Calculated properties

We ran rev-vdW-DF2 on solid C7H20BNOSi (SMILES [BH3-][N+]1([Si](C)(C)C)CCOCC1) (P21/c molecular crystal with 4 formula units in the primitive unit cell) (remark: this method missed its lab check on differences between like compounds) and found that its zero-point energy change on sublimation is -4.0 kJ mol⁻¹.